- β-Ga2O3 (C2/m), Cu on Ga's site, on the Ga site with 6 O neighbours at a mean 2.00 Å, net spin 2 μB at charge 0 and 1 μB at charge -1: DFT-r2SCAN (remark: this method missed its lab check) trap level E<sub>t</sub> − E<sub>v</sub> (0/−) 1.80 eV, trap depth E<sub>c</sub> − E<sub>t</sub> (0/−) 1.22 eV
- transition state of the gas-phase reaction Zr(N(CH3)2)4 + cyclo[NHSiH2NHSiH2] → Zr(NHSiH2NHSiH2N(CH3)2)(N(CH3)2)3, singlet path, step 2 of 2; second reactant: a molecular model of a silazane ring of two Si; surface modeled: silicon nitride: ωB97X-D3(BJ) silicon–nitrogen distance for the bond that the reaction forms 1.97 Å, Si-N Mayer bond order (bond formed by the reaction) 0.61
- silicon nitride wet-etch step in which aqueous HF with H<sub>3</sub>PO<sub>4</sub> breaks the Si-N bond of the model cluster Si(NH<sub>2</sub>)<sub>3</sub>-NHSiH<sub>3</sub>, microsolvated by 3 additional H2O, c(preassociated etchant) = 1 mol/L, associative path: ωB97M-V/C-PCM//B3LYP-D4 (remark: this method missed its lab check) reactant-complex free energy at 25 °C, referenced to the free reactants 4.7 kJ/mol, free-energy difference at 25 °C (first intermediate, an adduct, minus separated reactants) -67.4 kJ/mol, Gibbs free energy of the second intermediate (adduct) relative to the separated reactants at 25 °C -47.7 kJ/mol, ΔG(TS3, Si–O formation) vs. separated reactants at 25 °C -27.8 kJ/mol, G(INT3, adduct) − G(separated reactants) at 25 °C -63.8 kJ/mol, Gibbs free energy of the fourth intermediate (adduct) relative to the separated reactants at 25 °C -120.9 kJ/mol
- Lu-Ta co-doped m-HfO<sub>2</sub> (P21/c), 3.12 cat% Lu and 3.12 cat% Ta, fully relaxed, single Hf<sub>30</sub>LuTaO<sub>64</sub> SQS: r2SCAN+rVV10 density 10.198 g/cm^3, effective polar-mode frequency 344 cm^-1
- amorphous Si<sub>3</sub>N<sub>4</sub> surface terminated with 4.3 NH<sub>2</sub> and 4.3 NH per nm², etch step (*N)2SiF2 + H2O(g) → (*N)SiF2(OH) + *NH (H2O breaking the Si-N back bond; once the site has reacted with 1 HF), site: Si, initial bonds: F 1.59 Å, F 1.61 Å, N 1.73 Å, N 1.75 Å, bond broken: 1.73 Å, cell area: 1.16 nm²: HSE06-D3(BJ)//r2SCAN+rVV10 (remark: its edge-sharing tetrahedra may be unusually reactive; one patch of a glass that a learned potential made; one site of one small amorphous model; the surface is metastable, as it has a lower form) calculated electronic gap of the thin slab model with surface-bound products, counting surface states 4.70 eV
- hydroxylated α-cristobalite SiO<sub>2</sub>(101) (single silanols, 4.9 OH/nm²), band of the bend of CH bonded to two C and Hf (mixed with the C-C stretch of CH bonded to two C and Hf; the highest in wavenumber of 6 such; 2 modes per cell) at the reacting site after the step O-Hf(C5H5)(NMe2)2* → O-HfH(C5H5)(NMe2)* + MeN=CH2 (earlier: HfCp(NMe2)3 binds at O-H and loses NMe2 as HNMe2), cell covering 1.6 square nanometres: DFT-PBEsol (remark: not checked against measurements; the product may have lower forms) out-of-plane IR intensity per cell 0.0 km/mol
- gaseous As(CF3)3, name: tris(trifluoromethyl)arsine: ωB97M-V without VV10//ωB97X-D3(BJ) net dipole moment 1.52 D
- a-InGaZnO<sub>4</sub> at a low density of 5.53 g/cm³, In atom (neighbours O at 2.03, 2.10, 2.13 and 2.18 Å; H at 1.94 Å; nearest metal In at 3.21 Å; 1.94 Å from the defect) at an O vacancy holding one H (charge -1; as H on metal; the missing O was bonded to 3 In and 1 Zn; nearest metals In at 1.7 Å, Zn at 2.0 Å, In at 2.5 Å, In at 2.7 Å and In at 2.8 Å): HSE06 ΔSCF on r2SCAN geometries (remark: not checked against measurements; a learned potential made the glass; it may ionize in a larger cell; metals trap two of the electrons, and in HSE06 such forms are almost never as stable as charge +1; without the cell's charged background, about 0.2 eV higher per unit of positive charge) core-electron binding energy shift ΔCEBE of In 3d from the In mean in the defect-free film -0.20 eV